First-principles data

Crystal & Symmetry & Case & Functional & Remark & Result & measured \\
\hline
MgGeO3 & C2/m & - & DFT-PBE & doubtful & directionally averaged hole effective mass (harmonic mean) 3.089 m_0 & - \\
Ni$_4$WHf & C2/m, monoclinic & (1 0 0) slab, 11.7 Å slab & DFT-PBEsol & - & work function 5.0 eV & - \\
TiMoSe$_2$Te$_2$ & P3m1, trigonal & bromine incorporated on the selenium sublattice (BrSe) (next to 3 Ti), substitution level 1/8 & vdW-DF-cx & - & DOS within ~0.4 eV of E$_F$ 0.421 states/eV per atom & - \\
BaBe3O4 & P-62c & neutral Be vacancy (4-fold site), 64-atom cell & DFT-PBE & - & total magnetization of the cell 2 μ_B; maximum spin magnetic moment on a single atom 0.236 μ_B & - \\
GeSi$_5$ & P2/m, monoclinic & nitrogen incorporated on the germanium sublattice (NGe), substitution level 1/4 & DFT (r2SCAN) & doubtful & total magnetization of the cell 0.111 μ_B; maximum spin magnetic moment on a single atom 0.034 μ_B & - \\
Cd$_3$SeTe$_2$ & P3m1, trigonal & bismuth incorporated on the tellurium sublattice (BiTe) (site 3 of 4), substitution level 1/12 & DFT-PBEsol & doubtful: the moment doesn't fit the electron count, so bands are partly filled on this k-mesh & total magnetization of the cell 0.556 μ_B; maximum spin magnetic moment on a single atom 0.126 μ_B & - \\
MoNb$_2$Si$_6$ & C222, orthorhombic & neutral vacant silicon site (VSi) (next to 3 Mo, 2 Nb and 9 Si), periodic cell with 36 atoms & DFT (r2SCAN) & - & average outward relaxation of the first-neighbor shell around the defect -0.044 Å; maximum host-atom displacement 0.183 Å & - \\
Pb$_4$Te$_3$S & Pm$\bar{3}$m, cubic & - & DFT-PBEsol & - & V/N 32 A^3/atom & - \\
GaLaSrO$_4$ & I4mm, tetragonal & (1 0 0) slab, 3.8 Å slab & DFT-PBEsol & - & ionization potential 4.6 eV & - \\
Al$_3$AsSb$_2$ & Imm2, orthorhombic & (0 1 0) slab, 6.4 Å slab & DFT-PBEsol & - & electron affinity (EA) 5.1 eV & - \\
hexagonal Ta5Si3 & P63/mcm & - & DFT (r2SCAN) & - & DOS within ~0.4 eV of E$_F$ 0.573 states/eV per atom & - \\
B$_2$CS & - & freestanding sheet & DFT (LDA) & - & directionally averaged hole effective mass (harmonic mean) 0.412 m_0 & - \\
InAl$_3$As$_4$ & P$\bar{4}$3m, cubic & - & DFT-PBE & - & computed bandgap energy 1.4 eV & - \\
PtSnS$_4$ & - & freestanding sheet & PBE0@PBE & - & computed bandgap energy 2.8 eV & - \\
cristobalite-type BPO$_4$ & - & neutral phosphorus interstitial ($\mathrm{P_{i}}$), periodic cell with 30 atoms & DFT-PBEsol & - & total magnetization of the cell 1 μ_B; maximum spin magnetic moment on a single atom 0.355 μ_B & - \\
Ta$_2$O$_5$ & Pmmn, orthorhombic & (0 1 0) slab, 6.6 Å slab & DFT (r2SCAN) & - & electron affinity (EA) 3.5 eV & Ta2O5 (phase not stated): electron affinity = 3.3 eV \\
Ta$_2$Zr & I4/mmm, tetragonal & - & WC & - & DOS within ~0.2 eV of E$_F$ 1.272 states/eV per atom; average band velocity magnitude at E$_F$ 3.726 10⁵ m/s & - \\
GaInS$_3$ & R3c, rhombohedral & neutral vacant gallium site (VGa), periodic cell with 40 atoms & hybrid DFT (HSE06) & doubtful & total magnetization of the cell 3 μ_B & - \\
AgBaAs & P6$_3$/mmc, hexagonal & (11$\bar{2}$0) slab, 4.5 Å slab & DFT (r2SCAN) & - & electron affinity (EA) 2.4 eV & - \\
InY$_7$O$_{12}$ & Pm, monoclinic & - & revTPSS & doubtful: it includes the strain energy of another functional's geometry & formation energy -3.3 eV atom⁻¹ & - \\
Mn2RuGe & Ama2 & - & PET-OMat-S (machine-learned potential) & - & K$_0$ 182 GPa & - \\
zinc-blende SnC & F-43m & - & DFT (r2SCAN) & - & computed smallest direct gap 1.063 eV & - \\
BiSb3SeTe5 & Cm & sheet, 2 layers & PBE+D3(BJ) & - & mean nearest-neighbor separation 3.004 Å; distance between the outermost atomic planes 17.40 Å; mean interlayer spacing ⟨d⟩ 9.996 Å & - \\
MgTa2O6 & P42/mnm & (001) surface, 9.2 Å film & DFT (LDA) & - & ionization potential 7.9 eV & - \\
calcite-type scandium borate & - & Zn substitutional on B, 1 of 8 replaced & vdW-DF-C09 & - & total magnetization of the cell 0.999 μ_B; maximum spin magnetic moment on a single atom 0.165 μ_B & - \\
Nb$_2$SeS$_3$Br$_4$ & Cm, monoclinic & freestanding sheet, number of layers: 1 & r2SCAN+D3(BJ) & - & formation energy -1.1 eV atom⁻¹ & - \\
HfSiO4 & Cmmm & (010) surface, 6.5 Å film & DFT (r2SCAN) & - & surface energy 1.1 J/m² & - \\
NiPtZr$_2$ & Amm2, orthorhombic & - & DFT-PBEsol & - & DOS within ~0.2 eV of E$_F$ 0.614 states/eV per atom; average band velocity magnitude at E$_F$ 3.452 10⁵ m/s; shear modulus (VRH average) 47.74 GPa; Young's modulus E in the Hill approximation 130.8 GPa; Poisson's ratio ν$_H$ in the Hill approximation 0.369; isotropic aggregate V$_P$ 4.728 km/s & - \\
NiNa$_2$Cl$_4$ & Pbam, orthorhombic & - & revPBE & doubtful: it includes the strain energy of another functional's geometry & formation energy -1.2 eV atom⁻¹ & - \\
Sn$_2$CSi$_9$ & P3, trigonal & - & MACE-MPA-0 (machine-learned potential) & - & V/N 20 A^3/atom & - \\
Hg$_2$Cs$_2$Sb$_2$SeS$_5$ & Cm, monoclinic & - & DFT (LDA) & - & average nearest-neighbor distance around Se (CN = 3) 2.681 Å; average nearest-neighbor distance around S (CN = 3) 2.659 Å & - \\
theta-Al2O3 & C2/m & (100) surface, 17.4 Å film & hybrid DFT (HSE06) & - & electron affinity (EA) 2.1 eV & Al2O3 (amorphous): electron affinity = 3 eV \\